Relaxed structures from a DFT study of these cases:
- a 2-atom Mg cluster on bare β-Si3N4(0001)
- a single Mg adatom on bare β-Si3N4(0001)
- a 3-atom Mg cluster on bare β-Si3N4(0001)
- a 4-atom Mg cluster on bare β-Si3N4(0001)
- a 5-atom Mg cluster on bare β-Si3N4(0001)
- a 6-atom Mg cluster on bare β-Si3N4(0001)

They can include metastable forms and reference structures, such as a clean host or a free molecule. Learned potentials proposed many of the starting structures, and made any amorphous part.

A slab (H18Mg5N60Si45), relaxed in r2SCAN+rVV10 with the first 60 atoms held:
128
Lattice="13.1581 0 0 -6.5791 11.3953 0 0 0 25.8" pbc="T T F"
H 10.907 0.976 2
H 6.859 1.36 2
H 1.971 1.461 2
H 4.328 4.775 2
H 0.28 5.159 2
H 8.55 5.26 2
H -2.251 8.573 2
H 6.859 8.957 2
H 1.971 9.058 2
H 4.547 1.866 2.36
H -0.658 2.726 2.36
H 9.269 3.005 2.36
H -2.032 5.664 2.36
H 5.922 6.525 2.36
H 2.69 6.803 2.36
H 4.547 9.463 2.36
H -0.657 10.323 2.36
H -3.889 10.601 2.36
N 8.772 0 3.197
Si 10.487 0.212 3.197
Si 7.731 1.379 3.197
Si 1.52 2.207 3.197
N -0.204 2.392 3.197
N 4.609 2.426 3.197
N 8.752 2.779 3.197
N 2.193 3.798 3.197
Si 3.908 4.011 3.197
Si 1.152 5.177 3.197
Si 8.099 6.006 3.197
N -1.97 6.225 3.197
N 6.376 6.19 3.197
N 2.173 6.577 3.197
N -4.386 7.597 3.197
Si -2.672 7.809 3.197
Si 7.731 8.975 3.197
Si 1.52 9.804 3.197
N -0.204 9.989 3.197
N 4.609 10.023 3.197
N -4.406 10.375 3.197
N 4.386 0 4.649
N 10.985 1.02 4.649
N 1.97 1.372 4.649
N 6.782 1.406 4.649
Si 5.059 1.591 4.649
Si -1.152 2.42 4.649
Si 9.251 3.586 4.649
N -2.193 3.798 4.649
N 4.406 4.818 4.649
N 0.203 5.205 4.649
N 8.549 5.171 4.649
Si -1.52 5.39 4.649
Si 5.427 6.218 4.649
Si 2.672 7.384 4.649
N 4.386 7.597 4.649
N -2.173 8.617 4.649
N 1.97 8.969 4.649
N 6.782 9.003 4.649
Si 5.059 9.188 4.649
Si -1.152 10.017 4.649
Si -3.908 11.183 4.649
Si 10.483 0.197 6.066
Si 7.739 1.374 6.098
Si 1.505 2.206 6.074
N -0.23 2.362 6.117
N 4.63 2.409 6.102
N 8.754 2.799 6.11
N 2.193 3.791 6.115
Si 3.918 3.991 6.111
Si 1.162 5.17 6.094
Si 8.083 6.008 6.105
N -1.942 6.212 6.125
N 6.356 6.2 6.106
N 2.18 6.574 6.084
N 8.771 7.596 6.116
Si -2.671 7.788 6.052
Si 7.746 8.995 6.067
Si 1.495 9.795 6.111
N -0.233 9.969 6.117
N 4.653 10.021 6.114
N -4.425 10.41 6.112
N 2.196 11.385 6.108
N 10.906 1.031 7.547
N 2.06 1.421 7.525
N 6.78 1.391 7.53
N 4.423 4.818 7.537
N 8.552 5.188 7.55
Si 2.614 7.392 7.544
N -2.313 8.676 7.491
N 6.786 8.91 7.537
N 2.018 9.004 7.529
Si 5.033 1.563 7.621
Si 9.281 3.6 7.59
N 0.247 5.147 7.556
Si -1.46 5.391 7.631
Si 5.41 6.235 7.589
Si 5.072 9.201 7.61
Si -1.141 9.984 7.64
Si -3.91 11.189 7.64
Si -1.139 2.39 7.654
N -2.175 3.808 7.688
N 4.358 7.608 7.734
N -2.187 11.367 7.667
Mg 6.51 3.767 8.235
Si -2.797 7.649 8.728
Si 1.377 2.353 8.767
Si -5.211 9.052 8.766
Si 3.777 11.373 8.752
N 4.873 2.588 8.93
N 8.506 2.894 8.948
N -0.208 2.31 9.036
Si 1.225 5.154 9.042
N 6.398 5.975 8.958
N -1.741 6.429 8.995
N 2.037 6.656 8.981
N -0.204 9.595 8.997
N 4.577 9.973 9.046
N -4.447 10.429 9.04
Si 7.68 1.399 9.071
N 8.74 0.024 9.173
N 2.228 3.738 9.207
Si 3.987 3.998 9.184
Si 8.097 5.905 9.183
N 8.749 7.613 9.225
Si 1.505 9.727 9.173
Mg 0.063 7.548 9.286
Mg 3.473 8.26 10.02
Mg 5.232 5.746 10.65
Mg 8.501 3.853 10.761

A slab (H18Mg5N60Si45), relaxed in r2SCAN+rVV10 with the first 60 atoms held:
128
Lattice="13.1581 0 0 -6.5791 11.3953 0 0 0 25.8" pbc="T T F"
H 10.907 0.976 2
H 6.859 1.36 2
H 1.971 1.461 2
H 4.328 4.775 2
H 0.28 5.159 2
H 8.55 5.26 2
H -2.251 8.573 2
H 6.859 8.957 2
H 1.971 9.058 2
H 4.547 1.866 2.36
H -0.658 2.726 2.36
H 9.269 3.005 2.36
H -2.032 5.664 2.36
H 5.922 6.525 2.36
H 2.69 6.803 2.36
H 4.547 9.463 2.36
H -0.657 10.323 2.36
H -3.889 10.601 2.36
N 8.772 0 3.197
Si 10.487 0.212 3.197
Si 7.731 1.379 3.197
Si 1.52 2.207 3.197
N -0.204 2.392 3.197
N 4.609 2.426 3.197
N 8.752 2.779 3.197
N 2.193 3.798 3.197
Si 3.908 4.011 3.197
Si 1.152 5.177 3.197
Si 8.099 6.006 3.197
N -1.97 6.225 3.197
N 6.376 6.19 3.197
N 2.173 6.577 3.197
N -4.386 7.597 3.197
Si -2.672 7.809 3.197
Si 7.731 8.975 3.197
Si 1.52 9.804 3.197
N -0.204 9.989 3.197
N 4.609 10.023 3.197
N -4.406 10.375 3.197
N 4.386 0 4.649
N 10.985 1.02 4.649
N 1.97 1.372 4.649
N 6.782 1.406 4.649
Si 5.059 1.591 4.649
Si -1.152 2.42 4.649
Si 9.251 3.586 4.649
N -2.193 3.798 4.649
N 4.406 4.818 4.649
N 0.203 5.205 4.649
N 8.549 5.171 4.649
Si -1.52 5.39 4.649
Si 5.427 6.218 4.649
Si 2.672 7.384 4.649
N 4.386 7.597 4.649
N -2.173 8.617 4.649
N 1.97 8.969 4.649
N 6.782 9.003 4.649
Si 5.059 9.188 4.649
Si -1.152 10.017 4.649
Si -3.908 11.183 4.649
Si 10.488 0.165 6.065
Si 7.737 1.352 6.101
Si 1.488 2.228 6.063
N -0.24 2.383 6.12
N 4.598 2.437 6.067
N 8.755 2.759 6.064
N 2.174 3.822 6.126
Si 3.902 4.02 6.105
Si 1.157 5.215 6.07
Si 8.12 6.019 6.105
N -1.935 6.202 6.117
N 6.386 6.194 6.071
N 2.179 6.611 6.117
N -4.351 7.608 6.115
Si -2.627 7.801 6.139
Si 7.768 8.986 6.067
Si 1.49 9.781 6.135
N -0.232 9.992 6.112
N 4.645 9.982 6.128
N -4.397 10.418 6.12
N 2.196 11.362 6.114
N 10.919 0.99 7.529
N 6.82 1.422 7.546
N 2.001 1.453 7.529
Si 5.104 1.672 7.515
Si 9.169 3.572 7.516
N 8.525 5.187 7.544
Si 5.487 6.144 7.531
N 6.848 8.916 7.539
Si -1.197 2.362 7.628
N 4.396 4.782 7.558
N 0.222 5.18 7.556
Si -1.536 5.38 7.616
Si 2.656 7.428 7.609
N -2.152 8.584 7.613
N 1.941 8.986 7.615
Si 5.135 9.174 7.648
Si -1.165 10.016 7.601
Si -3.928 11.234 7.634
N 4.392 0.064 7.692
N 10.92 3.768 7.678
N 4.417 7.551 7.729
Si 1.278 2.337 8.771
Si 1.404 5.165 8.766
Si -5.127 9.066 8.767
Si 3.877 11.314 8.769
N 4.791 2.471 9.012
N 8.652 2.894 9.006
N 6.344 6.023 9.014
N -2.058 6.079 9.048
N 2.301 6.501 9.025
N -0.23 10.171 9.015
N -4.434 10.499 9.05
N -0.305 2.348 9.059
N 4.727 9.973 9.062
Si 7.791 1.391 9.152
Si 3.972 3.973 9.186
Si 8.085 6.035 9.161
N -4.365 7.657 9.237
Si -2.54 7.729 9.19
Si 1.476 9.754 9.205
N 2.275 11.384 9.213
N 2.147 3.716 9.25
Mg 6.661 3.801 9.355
Mg 5.446 0.549 9.773
Mg 10.015 4.446 9.788
Mg 4.317 6.483 9.789
Mg -0.468 8.665 10.41

A slab (H18Mg5N60Si45, net moment 2 μB), relaxed in r2SCAN+rVV10 with the first 60 atoms held:
128
Lattice="13.1581 0 0 -6.5791 11.3953 0 0 0 25.8" pbc="T T F"
H 10.907 0.976 2
H 6.859 1.36 2
H 1.971 1.461 2
H 4.328 4.775 2
H 0.28 5.159 2
H 8.55 5.26 2
H -2.251 8.573 2
H 6.859 8.957 2
H 1.971 9.058 2
H 4.547 1.866 2.36
H -0.658 2.726 2.36
H 9.269 3.005 2.36
H -2.032 5.664 2.36
H 5.922 6.525 2.36
H 2.69 6.803 2.36
H 4.547 9.463 2.36
H -0.657 10.323 2.36
H -3.889 10.601 2.36
N 8.772 0 3.197
Si 10.487 0.212 3.197
Si 7.731 1.379 3.197
Si 1.52 2.207 3.197
N -0.204 2.392 3.197
N 4.609 2.426 3.197
N 8.752 2.779 3.197
N 2.193 3.798 3.197
Si 3.908 4.011 3.197
Si 1.152 5.177 3.197
Si 8.099 6.006 3.197
N -1.97 6.225 3.197
N 6.376 6.19 3.197
N 2.173 6.577 3.197
N -4.386 7.597 3.197
Si -2.672 7.809 3.197
Si 7.731 8.975 3.197
Si 1.52 9.804 3.197
N -0.204 9.989 3.197
N 4.609 10.023 3.197
N -4.406 10.375 3.197
N 4.386 0 4.649
N 10.985 1.02 4.649
N 1.97 1.372 4.649
N 6.782 1.406 4.649
Si 5.059 1.591 4.649
Si -1.152 2.42 4.649
Si 9.251 3.586 4.649
N -2.193 3.798 4.649
N 4.406 4.818 4.649
N 0.203 5.205 4.649
N 8.549 5.171 4.649
Si -1.52 5.39 4.649
Si 5.427 6.218 4.649
Si 2.672 7.384 4.649
N 4.386 7.597 4.649
N -2.173 8.617 4.649
N 1.97 8.969 4.649
N 6.782 9.003 4.649
Si 5.059 9.188 4.649
Si -1.152 10.017 4.649
Si -3.908 11.183 4.649
Si 10.483 0.197 6.067
Si 7.739 1.374 6.097
Si 1.505 2.206 6.074
N -0.23 2.362 6.117
N 4.629 2.409 6.101
N 8.754 2.798 6.109
N 2.193 3.792 6.116
Si 3.918 3.992 6.112
Si 1.162 5.17 6.094
Si 8.083 6.007 6.106
N -1.941 6.213 6.125
N 6.357 6.201 6.106
N 2.18 6.575 6.084
N 8.771 7.595 6.117
Si -2.67 7.789 6.052
Si 7.745 8.995 6.068
Si 1.495 9.793 6.112
N -0.232 9.968 6.117
N 4.651 10.02 6.114
N -4.425 10.41 6.112
N 2.196 11.385 6.108
N 10.907 1.03 7.547
N 2.059 1.422 7.525
N 6.781 1.388 7.531
N 4.422 4.818 7.539
Si 2.614 7.393 7.545
N -2.312 8.676 7.492
N 6.786 8.91 7.539
N 2.016 9.004 7.531
Si 5.032 1.564 7.62
Si 9.28 3.601 7.59
N 0.247 5.148 7.557
N 8.55 5.188 7.551
Si -1.46 5.391 7.632
Si 5.41 6.234 7.589
Si 5.071 9.201 7.611
Si -1.141 9.984 7.64
Si -3.911 11.19 7.64
Si -1.139 2.39 7.654
N -2.176 3.808 7.69
N 4.358 7.608 7.736
N -2.187 11.368 7.666
Mg 6.511 3.769 8.257
Si -2.798 7.651 8.73
Si 1.376 2.353 8.768
Si -5.212 9.053 8.768
Si 3.776 11.374 8.753
N 4.87 2.585 8.932
N 8.507 2.892 8.948
N -0.209 2.311 9.037
Si 1.225 5.155 9.044
N 6.398 5.975 8.96
N -1.742 6.429 8.995
N 2.038 6.655 8.982
N -0.206 9.597 8.997
N 4.574 9.972 9.047
N -4.445 10.43 9.04
Si 7.68 1.399 9.069
N 8.739 0.025 9.175
N 2.227 3.738 9.21
Si 3.986 3.996 9.184
Si 8.097 5.904 9.186
N 8.749 7.615 9.228
Si 1.502 9.728 9.174
Mg 0.062 7.548 9.285
Mg 3.474 8.263 10.024
Mg 5.229 5.752 10.649
Mg 8.515 3.841 10.77

A slab (H18Mg5N60Si45), relaxed in r2SCAN+rVV10 with the first 60 atoms held:
128
Lattice="13.1581 0 0 -6.5791 11.3953 0 0 0 25.8" pbc="T T F"
H 10.907 0.976 2
H 6.859 1.36 2
H 1.971 1.461 2
H 4.328 4.775 2
H 0.28 5.159 2
H 8.55 5.26 2
H -2.251 8.573 2
H 6.859 8.957 2
H 1.971 9.058 2
H 4.547 1.866 2.36
H -0.658 2.726 2.36
H 9.269 3.005 2.36
H -2.032 5.664 2.36
H 5.922 6.525 2.36
H 2.69 6.803 2.36
H 4.547 9.463 2.36
H -0.657 10.323 2.36
H -3.889 10.601 2.36
N 8.772 0 3.197
Si 10.487 0.212 3.197
Si 7.731 1.379 3.197
Si 1.52 2.207 3.197
N -0.204 2.392 3.197
N 4.609 2.426 3.197
N 8.752 2.779 3.197
N 2.193 3.798 3.197
Si 3.908 4.011 3.197
Si 1.152 5.177 3.197
Si 8.099 6.006 3.197
N -1.97 6.225 3.197
N 6.376 6.19 3.197
N 2.173 6.577 3.197
N -4.386 7.597 3.197
Si -2.672 7.809 3.197
Si 7.731 8.975 3.197
Si 1.52 9.804 3.197
N -0.204 9.989 3.197
N 4.609 10.023 3.197
N -4.406 10.375 3.197
N 4.386 0 4.649
N 10.985 1.02 4.649
N 1.97 1.372 4.649
N 6.782 1.406 4.649
Si 5.059 1.591 4.649
Si -1.152 2.42 4.649
Si 9.251 3.586 4.649
N -2.193 3.798 4.649
N 4.406 4.818 4.649
N 0.203 5.205 4.649
N 8.549 5.171 4.649
Si -1.52 5.39 4.649
Si 5.427 6.218 4.649
Si 2.672 7.384 4.649
N 4.386 7.597 4.649
N -2.173 8.617 4.649
N 1.97 8.969 4.649
N 6.782 9.003 4.649
Si 5.059 9.188 4.649
Si -1.152 10.017 4.649
Si -3.908 11.183 4.649
Si 10.498 0.2 6.074
Si 7.75 1.391 6.067
Si 1.475 2.197 6.076
N -0.25 2.363 6.125
N 4.644 2.417 6.117
N 8.738 2.811 6.112
N 2.177 3.784 6.128
Si 3.9 3.985 6.069
Si 1.15 5.191 6.112
Si 8.084 6.027 6.069
N -1.974 6.199 6.108
N 6.346 6.169 6.115
N 2.188 6.588 6.103
N -4.389 7.612 6.12
Si -2.662 7.795 6.106
Si 7.74 9.012 6.125
Si 1.517 9.8 6.111
N -0.193 10.031 6.059
N 4.606 10.011 6.091
N -4.389 10.408 6.113
N 2.209 11.392 6.135
N 6.812 1.309 7.53
N 1.995 1.407 7.541
N 4.322 4.824 7.548
N 0.203 5.236 7.548
N 8.546 5.231 7.547
N -2.055 8.581 7.514
Si -1.122 10.058 7.509
N 10.928 0.988 7.571
Si 5.1 1.603 7.633
Si 9.199 3.617 7.644
N 10.926 3.789 7.64
Si -1.543 5.362 7.607
Si 5.404 6.189 7.609
Si 2.672 7.389 7.595
N 1.841 8.936 7.577
N 6.822 9.058 7.571
Si 5.118 9.214 7.557
Si -3.941 11.176 7.631
N 4.383 0.01 7.678
Si -1.186 2.4 7.655
N 4.394 7.608 7.661
Mg -0.051 7.63 8.311
Si 7.965 1.455 8.77
Si 1.345 2.354 8.79
Si 3.852 3.74 8.773
Si 7.914 6.24 8.76
Si 3.804 11.339 8.8
N -0.24 2.395 9.043
N 8.702 2.849 9.047
N -1.769 6.361 8.995
N 1.991 6.642 8.966
N -0.279 9.933 8.981
N 4.549 9.914 9.017
N 4.696 2.397 9.058
N 6.297 6.256 9.054
N -4.283 10.375 9.068
N 2.221 3.758 9.229
Si 1.077 5.188 9.178
N 8.767 7.592 9.16
Si -2.661 7.846 9.183
Si 7.695 9.117 9.223
Si 1.405 9.752 9.241
N 8.747 0.024 9.265
Mg -2.314 10.267 9.832
Mg 5.449 8.099 10.075
Mg 2.309 7.742 10.677
Mg -0.891 5.755 10.762

A slab (H18Mg5N60Si45), relaxed in PBEsol with the first 60 atoms held:
128
Lattice="13.1581 0 0 -6.5791 11.3953 0 0 0 25.8" pbc="T T F"
H 10.907 0.976 2
H 6.859 1.36 2
H 1.971 1.461 2
H 4.328 4.775 2
H 0.28 5.159 2
H 8.55 5.26 2
H -2.251 8.573 2
H 6.859 8.957 2
H 1.971 9.058 2
H 4.547 1.866 2.36
H -0.658 2.726 2.36
H 9.269 3.005 2.36
H -2.032 5.664 2.36
H 5.922 6.525 2.36
H 2.69 6.803 2.36
H 4.547 9.463 2.36
H -0.657 10.323 2.36
H -3.889 10.601 2.36
N 8.772 0 3.197
Si 10.487 0.212 3.197
Si 7.731 1.379 3.197
Si 1.52 2.207 3.197
N -0.204 2.392 3.197
N 4.609 2.426 3.197
N 8.752 2.779 3.197
N 2.193 3.798 3.197
Si 3.908 4.011 3.197
Si 1.152 5.177 3.197
Si 8.099 6.006 3.197
N -1.97 6.225 3.197
N 6.376 6.19 3.197
N 2.173 6.577 3.197
N -4.386 7.597 3.197
Si -2.672 7.809 3.197
Si 7.731 8.975 3.197
Si 1.52 9.804 3.197
N -0.204 9.989 3.197
N 4.609 10.023 3.197
N -4.406 10.375 3.197
N 4.386 0 4.649
N 10.985 1.02 4.649
N 1.97 1.372 4.649
N 6.782 1.406 4.649
Si 5.059 1.591 4.649
Si -1.152 2.42 4.649
Si 9.251 3.586 4.649
N -2.193 3.798 4.649
N 4.406 4.818 4.649
N 0.203 5.205 4.649
N 8.549 5.171 4.649
Si -1.52 5.39 4.649
Si 5.427 6.218 4.649
Si 2.672 7.384 4.649
N 4.386 7.597 4.649
N -2.173 8.617 4.649
N 1.97 8.969 4.649
N 6.782 9.003 4.649
Si 5.059 9.188 4.649
Si -1.152 10.017 4.649
Si -3.908 11.183 4.649
Si 10.488 0.168 6.072
Si 7.732 1.35 6.108
Si 1.492 2.227 6.07
N -0.239 2.383 6.127
N 4.596 2.438 6.073
N 8.755 2.756 6.069
N 2.175 3.824 6.141
Si 3.904 4.026 6.114
Si 1.152 5.215 6.078
Si 8.124 6.015 6.112
N -1.937 6.202 6.123
N 6.389 6.195 6.076
N 2.181 6.61 6.123
N -4.35 7.607 6.126
Si -2.625 7.807 6.146
Si 7.765 8.983 6.074
Si 1.495 9.777 6.142
N -0.231 9.993 6.118
N 4.645 9.981 6.135
N -4.397 10.416 6.127
N 2.196 11.361 6.123
N 10.918 0.995 7.539
N 2.009 1.451 7.538
Si 5.096 1.676 7.531
Si 9.17 3.56 7.53
Si 5.497 6.15 7.545
N 6.844 8.908 7.55
N 6.819 1.429 7.561
Si -1.188 2.365 7.64
N 4.403 4.782 7.574
N 0.216 5.18 7.564
N 8.521 5.18 7.559
Si -1.544 5.384 7.629
Si 2.656 7.422 7.62
N -2.151 8.586 7.628
N 1.944 8.986 7.627
Si -1.157 10.018 7.615
Si -3.928 11.225 7.647
N 4.393 0.063 7.708
N 10.921 3.767 7.692
N 4.417 7.55 7.745
Si 5.129 9.177 7.661
Si 1.28 2.341 8.782
Si 1.406 5.159 8.775
Si -5.12 9.062 8.774
Si 3.872 11.309 8.778
N 4.794 2.474 9.038
N 8.651 2.889 9.03
N 6.348 6.021 9.039
N -0.222 10.17 9.035
N -0.309 2.354 9.087
N -2.059 6.078 9.073
N 2.299 6.507 9.05
N 4.726 9.964 9.091
N -4.43 10.502 9.079
Si 7.777 1.381 9.171
Si 3.974 3.989 9.209
Si 8.102 6.025 9.182
Si -2.535 7.737 9.208
Si 1.489 9.74 9.228
N 2.272 11.38 9.245
N 2.152 3.716 9.286
Mg 6.659 3.799 9.298
N -4.359 7.654 9.268
Mg 5.438 0.543 9.798
Mg 10.018 4.436 9.81
Mg 4.322 6.49 9.806
Mg -0.459 8.644 10.425

A slab (H18Mg5N60Si45), relaxed in rev-vdW-DF2 with the first 60 atoms held:
128
Lattice="13.1581 0 0 -6.5791 11.3953 0 0 0 25.8" pbc="T T F"
H 10.907 0.976 2
H 6.859 1.36 2
H 1.971 1.461 2
H 4.328 4.775 2
H 0.28 5.159 2
H 8.55 5.26 2
H -2.251 8.573 2
H 6.859 8.957 2
H 1.971 9.058 2
H 4.547 1.866 2.36
H -0.658 2.726 2.36
H 9.269 3.005 2.36
H -2.032 5.664 2.36
H 5.922 6.525 2.36
H 2.69 6.803 2.36
H 4.547 9.463 2.36
H -0.657 10.323 2.36
H -3.889 10.601 2.36
N 8.772 0 3.197
Si 10.487 0.212 3.197
Si 7.731 1.379 3.197
Si 1.52 2.207 3.197
N -0.204 2.392 3.197
N 4.609 2.426 3.197
N 8.752 2.779 3.197
N 2.193 3.798 3.197
Si 3.908 4.011 3.197
Si 1.152 5.177 3.197
Si 8.099 6.006 3.197
N -1.97 6.225 3.197
N 6.376 6.19 3.197
N 2.173 6.577 3.197
N -4.386 7.597 3.197
Si -2.672 7.809 3.197
Si 7.731 8.975 3.197
Si 1.52 9.804 3.197
N -0.204 9.989 3.197
N 4.609 10.023 3.197
N -4.406 10.375 3.197
N 4.386 0 4.649
N 10.985 1.02 4.649
N 1.97 1.372 4.649
N 6.782 1.406 4.649
Si 5.059 1.591 4.649
Si -1.152 2.42 4.649
Si 9.251 3.586 4.649
N -2.193 3.798 4.649
N 4.406 4.818 4.649
N 0.203 5.205 4.649
N 8.549 5.171 4.649
Si -1.52 5.39 4.649
Si 5.427 6.218 4.649
Si 2.672 7.384 4.649
N 4.386 7.597 4.649
N -2.173 8.617 4.649
N 1.97 8.969 4.649
N 6.782 9.003 4.649
Si 5.059 9.188 4.649
Si -1.152 10.017 4.649
Si -3.908 11.183 4.649
Si 10.487 0.169 6.078
Si 7.73 1.356 6.116
Si 1.492 2.227 6.076
N -0.24 2.382 6.131
N 4.594 2.433 6.079
N 8.76 2.757 6.075
N 2.178 3.824 6.143
Si 3.909 4.025 6.121
Si 1.153 5.215 6.084
Si 8.121 6.01 6.12
N -1.937 6.201 6.128
N 6.385 6.199 6.082
N 2.182 6.61 6.128
N -4.35 7.604 6.132
Si 7.765 8.983 6.08
Si 1.492 9.777 6.149
N -0.234 9.994 6.125
N 4.644 9.98 6.14
N -4.397 10.417 6.133
N 2.192 11.363 6.131
Si -2.624 7.806 6.152
N 10.919 0.99 7.55
Si 5.091 1.672 7.542
Si 9.176 3.561 7.542
N 6.819 1.448 7.575
N 2.003 1.455 7.551
Si -1.191 2.361 7.647
N 4.413 4.775 7.587
N 0.217 5.181 7.573
N 8.505 5.172 7.573
Si -1.541 5.384 7.638
Si 5.493 6.154 7.557
Si 2.653 7.422 7.629
N -2.15 8.582 7.64
N 6.848 8.912 7.56
N 1.938 8.985 7.64
Si -1.156 10.016 7.628
N 4.391 0.06 7.718
N 10.924 3.767 7.696
Si 5.133 9.179 7.67
Si -3.932 11.229 7.657
N 4.414 7.554 7.756
Si 1.275 2.32 8.817
Si 1.383 5.164 8.81
Si -5.136 9.074 8.807
Si 3.89 11.318 8.812
N 8.656 2.889 9.047
N -0.319 2.35 9.103
N 4.786 2.474 9.053
N 6.347 6.024 9.055
N -2.053 6.075 9.088
N 2.299 6.502 9.062
N 4.738 9.964 9.108
N -0.228 10.169 9.056
N -4.435 10.514 9.095
Si 7.787 1.38 9.21
Mg 6.65 3.797 9.202
Si 3.962 3.987 9.245
Si 8.101 6.033 9.22
Si -2.528 7.737 9.229
Si 1.484 9.736 9.249
N 2.136 3.714 9.303
N -4.359 7.665 9.284
N 2.282 11.376 9.262
Mg 5.438 0.554 9.839
Mg 4.324 6.493 9.85
Mg 10.02 4.436 9.855
Mg -0.472 8.666 10.484

A slab (H18Mg5N60Si45), relaxed in PBEsol with the first 60 atoms held:
128
Lattice="13.1581 0 0 -6.5791 11.3953 0 0 0 25.8" pbc="T T F"
H 10.907 0.976 2
H 6.859 1.36 2
H 1.971 1.461 2
H 4.328 4.775 2
H 0.28 5.159 2
H 8.55 5.26 2
H -2.251 8.573 2
H 6.859 8.957 2
H 1.971 9.058 2
H 4.547 1.866 2.36
H -0.658 2.726 2.36
H 9.269 3.005 2.36
H -2.032 5.664 2.36
H 5.922 6.525 2.36
H 2.69 6.803 2.36
H 4.547 9.463 2.36
H -0.657 10.323 2.36
H -3.889 10.601 2.36
N 8.772 0 3.197
Si 10.487 0.212 3.197
Si 7.731 1.379 3.197
Si 1.52 2.207 3.197
N -0.204 2.392 3.197
N 4.609 2.426 3.197
N 8.752 2.779 3.197
N 2.193 3.798 3.197
Si 3.908 4.011 3.197
Si 1.152 5.177 3.197
Si 8.099 6.006 3.197
N -1.97 6.225 3.197
N 6.376 6.19 3.197
N 2.173 6.577 3.197
N -4.386 7.597 3.197
Si -2.672 7.809 3.197
Si 7.731 8.975 3.197
Si 1.52 9.804 3.197
N -0.204 9.989 3.197
N 4.609 10.023 3.197
N -4.406 10.375 3.197
N 4.386 0 4.649
N 10.985 1.02 4.649
N 1.97 1.372 4.649
N 6.782 1.406 4.649
Si 5.059 1.591 4.649
Si -1.152 2.42 4.649
Si 9.251 3.586 4.649
N -2.193 3.798 4.649
N 4.406 4.818 4.649
N 0.203 5.205 4.649
N 8.549 5.171 4.649
Si -1.52 5.39 4.649
Si 5.427 6.218 4.649
Si 2.672 7.384 4.649
N 4.386 7.597 4.649
N -2.173 8.617 4.649
N 1.97 8.969 4.649
N 6.782 9.003 4.649
Si 5.059 9.188 4.649
Si -1.152 10.017 4.649
Si -3.908 11.183 4.649
Si 10.502 0.206 6.085
Si 7.746 1.388 6.075
Si 1.477 2.195 6.083
N -0.25 2.364 6.132
N 4.643 2.417 6.124
N 8.735 2.812 6.118
N 2.176 3.784 6.141
Si 3.899 3.989 6.077
Si 1.143 5.189 6.12
Si 8.089 6.026 6.075
N -1.973 6.201 6.115
N 6.349 6.169 6.12
N 2.185 6.588 6.109
N -4.389 7.614 6.13
Si -2.661 7.801 6.114
Si 7.735 9.01 6.131
Si 1.524 9.797 6.119
N -0.189 10.031 6.063
N 4.607 10.011 6.1
N -4.389 10.407 6.119
N 2.212 11.393 6.15
N 6.803 1.296 7.536
N 2 1.403 7.55
N -2.054 8.587 7.526
Si -1.111 10.064 7.522
N 10.934 0.994 7.585
Si 5.091 1.609 7.645
N 4.32 4.832 7.557
N 0.197 5.229 7.562
N 8.557 5.233 7.556
Si -1.553 5.368 7.623
Si 5.413 6.193 7.62
Si 2.673 7.382 7.608
N 1.843 8.935 7.591
N 6.823 9.058 7.587
Si 5.114 9.216 7.573
Si -3.945 11.166 7.645
N 4.38 0.01 7.699
Si -1.179 2.409 7.667
Si 9.194 3.608 7.654
N 10.922 3.789 7.652
N 4.396 7.608 7.675
Mg -0.041 7.633 8.309
Si 7.963 1.447 8.777
Si 1.351 2.36 8.801
Si 3.853 3.743 8.786
Si 7.918 6.252 8.764
Si 3.797 11.339 8.811
N -1.765 6.373 9.018
N 1.979 6.641 8.982
N -0.276 9.927 9.006
N 4.546 9.908 9.046
N -0.241 2.418 9.07
N 4.699 2.394 9.087
N 8.694 2.851 9.07
N 6.297 6.255 9.078
N -4.285 10.375 9.096
Si 1.064 5.179 9.191
N -4.388 7.603 9.195
Si -2.653 7.871 9.197
Si 7.682 9.113 9.241
N 8.744 0.021 9.301
N 2.222 3.763 9.264
Si 1.419 9.736 9.263
Mg -2.306 10.292 9.842
Mg 5.438 8.088 10.103
Mg 2.295 7.727 10.715
Mg -0.836 5.86 10.784
